Computed values

NaBTiO4 (I-4), point defect Cd_B, 1/5 substitution by HSE06 (remark: doubtful: it includes the strain energy of another functional's geometry) -> substitution energy E_sub 7.4 eV